Computed values

PBEsol predicts that TiGe [F-43m] (on the lattice of PbGe) has a theoretical smallest direct gap of 0.419 eV.
PBEsol predicts that ordered In0.75Ga0.25Se [Cmmm] has a density of states within about 0.2 eV of the Fermi level of 0.388 states/eV per atom, a shear modulus (Hill average) of 18.11 GPa, a Young's modulus (Hill average) of 48.77 GPa, a Poisson's ratio (Hill average) of 0.347, a longitudinal speed of sound in a polycrystal of 3.464 km/s and a transverse speed of sound in a polycrystal of 1.678 km/s.
PBEsol predicts that Bi4N3F3 [C2/m] has a lattice constant a of 12.47 Å, a lattice constant b of 3.640 Å, a lattice constant c of 9.074 Å, a density of 9.313 g/cm³, a mean distance to the nearest neighbour of 2.316 Å and a β of the conventional cell of 125.9 °.
PBE predicts that ordered Si0.5Ge0.4Sn0.1 [R3m] (-0.8% biaxial strain in the (0001) plane) has a volume of 22.8 Å³/atom.
PBE gives KMgCO3F [P-6m2] an electron effective mass of 0.53 m_e.
r2SCAN predicts that a two-dimensional structure of SnZrS2Te2 has a density of states within about 0.2 eV of the Fermi level of 0.265 states/eV per atom.
MACE-MPA-0 (machine-learned potential) predicts that LaGd3O6 [P3m1] has a bulk modulus of 127 GPa.
PBE predicts that L12 NbCo3 [Pm-3m] has a bulk modulus of 236 GPa.